{"compound": "hexagonal close-packed tantalum", "method": "revTPSS", "remark": "doubtful", "mean Fermi velocity [10⁵ m/s]": 4.662}
{"compound": "VHg", "space_group": "P21/m", "method": "HSE06 hybrid DFT", "mean Fermi velocity [10⁵ m/s]": 6.225}
{"compound": "B11 TiAg", "system": "ε_[110] = +0.8%, uniaxial", "method": "LAK", "remark": "doubtful", "mean Fermi velocity [10⁵ m/s]": 4.592}
{"compound": "platinum monogermanide", "space_group": "P6₃/mmc", "method": "TASK", "remark": "doubtful", "mean Fermi velocity [10⁵ m/s]": 9.025}
{"compound": "Ni-Co-Pb compound Ni₂CoPb", "space_group": "F4̄3m", "method": "DFT (PBEsol)", "mean Fermi velocity [10⁵ m/s]": 1.861, "spin polarisation near the Fermi level [%]": -55.57}
{"compound": "neptunium", "space_group": "P4/nmm", "system": "(001) plane strained biaxially by +3%, remaining dimensions unchanged", "method": "HSE06 hybrid DFT", "remark": "doubtful", "mean Fermi velocity [10⁵ m/s]": 2.812}
{"compound": "Si₂CGe", "space_group": "C2/m", "method": "MS1", "mean Fermi velocity [10⁵ m/s]": 7.289}
{"compound": "Y-Ag-Cu-Sn compound YAgCuSn", "space_group": "F4̄3m", "system": "same cell size and shape as YAgCuPb", "method": "rSCAN", "remark": "doubtful", "mean Fermi velocity [10⁵ m/s]": 8.568}
{"compound": "Ni-Cu-Al compound Ni₂CuAl", "space_group": "P2/m", "method": "DFT-LDA", "remark": "doubtful", "mean Fermi velocity [10⁵ m/s]": 3.227}
{"compound": "W-Ag-Co-Cu compound WAgCoCu", "space_group": "F4̄3m", "method": "DFT (PBEsol)", "mean Fermi velocity [10⁵ m/s]": 2.177, "spin polarisation near the Fermi level [%]": -44.48}
{"compound": "tetragonal cesium superoxide", "system": "(001) plane strained biaxially by +2.4%, remaining dimensions unchanged", "method": "WC", "mean Fermi velocity [10⁵ m/s]": 0.916}
{"compound": "Sc-Zr-Pd compound Sc₂ZrPd", "space_group": "P4/mmm", "system": "+1% (001) biaxial strain", "method": "HSE06 hybrid DFT", "mean Fermi velocity [10⁵ m/s]": 4.100}
{"compound": "LaBi", "space_group": "P4/mmm", "system": "at 4.5 GPa", "method": "HSE06 hybrid DFT", "remark": "doubtful", "mean Fermi velocity [10⁵ m/s]": 2.705}
{"compound": "CdSe", "space_group": "Fm-3m", "system": "+1.8% shear strain between [110] and [001]", "method": "rSCAN", "mean Fermi velocity [10⁵ m/s]": 3.189, "energy relative to the unstrained cell [meV/atom]": 0.731, "shear stress [GPa]": 0.562}
{"compound": "Ba2ZnSn", "space_group": "Imm2", "method": "SCAN+rVV10", "mean Fermi velocity [10⁵ m/s]": 3.005}
{"compound": "L12 TiCo₃", "space_group": "Pm3̄m", "system": "ε_[111] = -1.5%, uniaxial", "method": "DFT (PBEsol)", "mean Fermi velocity [10⁵ m/s]": 2.446}
{"compound": "L10 AuCu", "method": "vdW-DF3-opt2", "remark": "doubtful", "mean Fermi velocity [10⁵ m/s]": 9.517}
{"compound": "MgNiN (magnesium nickel nitride)", "space_group": "P4/mmm", "method": "vdW-DF3-opt1", "mean Fermi velocity [10⁵ m/s]": 3.344, "shear modulus (Hill average) [GPa]": 73.50, "Young's modulus (Hill average) [GPa]": 187.6, "elastic constant C11 [GPa]": 191.7, "elastic constant C12 [GPa]": 62.78, "elastic constant C13 [GPa]": 75.77}
{"compound": "Ba-Pd compound BaPd₂", "space_group": "P6/mmm", "method": "DFT (PBEsol)", "remark": "doubtful", "mean Fermi velocity [10⁵ m/s]": 4.684}
{"compound": "Y-Hf-Pt compound YHfPt₂", "space_group": "P4/mmm", "method": "r2SCAN meta-GGA", "mean Fermi velocity [10⁵ m/s]": 4.925}
{"compound": "Mg-Au-Ga compound MgAu₂Ga", "space_group": "Fm3̄m", "system": "+2.4% (001) biaxial strain", "method": "mBEEF", "remark": "doubtful", "mean Fermi velocity [10⁵ m/s]": 11.98}
{"compound": "ZnSbAs", "space_group": "P3m1", "system": "on the lattice of HgSbAs", "method": "MS0", "remark": "doubtful", "mean Fermi velocity [10⁵ m/s]": 8.456}
{"compound": "V2CrFe", "space_group": "Fm-3m", "method": "BLYP", "remark": "doubtful", "mean Fermi velocity [10⁵ m/s]": 2.341}
{"compound": "TaMo", "space_group": "Fd-3m", "method": "r2SCAN+SOC", "remark": "doubtful", "mean Fermi velocity [10⁵ m/s]": 6.574}